Simulation summary

We ran DFT (r2SCAN) on the (110) surface of antiperovskite Sc3InN (space group Pm-3m) (ending in ScInN over 2 Sc) and found that its workfunction is 3.6 eV.
When a (001)-oriented surface of Sc₂Fe (space group No. 139) (terminated by Sc over Fe) is calculated with DFT (r2SCAN), the sphere-integrated magnetic moment of the topmost iron atoms is 0.35 Bohr magnetons.
When a (100)-oriented surface of RuGa₃ (space group No. 136) (terminated by RuGa₂ over RuGa₂, from the bulk band edges) is calculated with DFT (r2SCAN), the valence band maximum below the vacuum level is 4.6 eV.
When the (100) surface of TlCrO3 (space group Pnma) (ending in 2 O over TlO, from the bulk band edges) is calculated with r2SCAN+U, the valence band maximum below the vacuum level is 5.9 eV.
When a vacancy on the B sublattice (V_B) in Ba₂B₄Se₁₃ (space group No. 14) (Wyckoff position 4e (0.48, 0.73, 0.4), at the chemical potential limit most favorable to the defect) is calculated with r2SCAN with HSE06 band edges (remark: further charges may be stable), the defect formation energy at mid-gap is 1.41 eV.
When Li₅TaO₅ (space group No. 12) is calculated with DFT (r2SCAN), the calculated band gap Eg is 4.3 eV.
We ran r2SCAN+rVV10 on the (010) surface of RbHgSbSe3 (space group P21/c) (ending in half a plane of Hg over RbSe, from the bulk band edges) and found that its EA is 2.8 eV.
When a neutral vacancy on the In sublattice (V_In) in Sc₂Ni₂In (space group No. 127) (In-rich limit) is calculated with DFT (r2SCAN) (remark: ends as Ni on In's site beside a vacancy of Ni), the defect formation energy (no ionic relaxation) is 2.70 eV and the total moment difference (final − initial) is 0.0 Bohr magnetons.